Calculated properties

PtSiO4 (Cmcm) by r²SCAN -> volume 10.8 Å3/atom
Ca3MnN3 (calcium manganese nitride) (P63/m) by r²SCAN -> largest site-resolved magnetic moment 1.56 μB, μ_0M_s 0.00 T, energy gain of the FM state over the most stable alternative spin configuration -14 meV per magnetic atom